| formula | method | R(Mo-Si), central atom-ligand [Å] | shortest Mo–F bond distance between the central atom and a ligand [Å] | r_max(Mo–F), central atom to ligand [Å] | IAO partial charge of the central Mo atom [e] | Bader charge of the central Mo atom [e] |
|---|---|---|---|---|---|---|
| gaseous Mo(SiMe3)F5 | PBE0-D3(BJ) | 2.617 | 1.840 | 1.860 | 1.94 | 2.44 |